First-principles data

rocksalt magnesia, B_Mg-N_O pair, charge -2, atom: Mg with 5 O at 2.06 to 2.15 Å, 1 N at 2.17 Å and 1 B at 2.51 Å, 2.2 Å from the defect / PBEsol ΔSCF on r2SCAN geometries (remark: such values missed their lab check, which had only other elements; the frozen core may make Mg's shifts 10 to 20% too large) / change in magnesium 2p binding energy from its perfect-crystal value -0.75 eV
c-indium(III) oxide, Mg_In-Mg_In pair, charge 0, on the In site with 6 O at 2.13 to 2.23 Å, atom: Mg with 5 O at 1.98 to 2.15 Å, part of the defect / PBEsol ΔSCF on r2SCAN geometries (remark: such values missed their lab check, which had only other elements; the frozen core may make Mg's shifts 10 to 20% too large) / ΔEB(Mg 2p) relative to Mg_In (q = -1) 0.31 eV
cuprite copper(I) oxide, Mg_Cu-V_Cu pair, charge 0, atom: Mg with 4 O at 1.99 to 2.00 Å, part of the defect / PBEsol ΔSCF on r2SCAN geometries (remark: such values missed their lab check, which had only other elements; the frozen core may make Mg's shifts 10 to 20% too large) / ΔEB(Mg 2p) relative to Mg_Cu (q = +1) -0.80 eV
antiferrodistortive STO, Al_Ti-Mg_Ti pair, charge -1, atom: Mg with 5 O at 1.97 to 2.02 Å, part of the defect / r2SCAN ΔSCF (remark: such values missed their lab check, which had only other elements; the frozen core may make Mg's shifts 10 to 20% too large) / ΔEB(Mg 2p) relative to Mg_Ti (q = -2) 0.46 eV / initial-state contribution to the Mg 2p core-level shift relative to substitutional Mg on the Ti site in charge state -2 0.45 eV / final-state contribution to the Mg 2p core-level shift relative to Mg on the Ti site in charge state -2 0.01 eV